First-principles data

Task: estimate the HSE06+SOC result for hole-type charge carriers in bismuth magnesium oxide (BiMgO3) (Pnma, #62).
Answer: maximum power factor divided by relaxation time at 300 K 17 ×10¹⁰ W/(m K² s), maximum power factor divided by relaxation time at 600 K 13 ×10¹⁰ W/(m K² s) and maximum power factor divided by relaxation time at 900 K 6.2 ×10¹⁰ W/(m K² s)

Q: What does r2SCAN+U and HSE06 give for Ag2Ni3F8 (C2/m)?
A: The static dielectric constant is 5.3.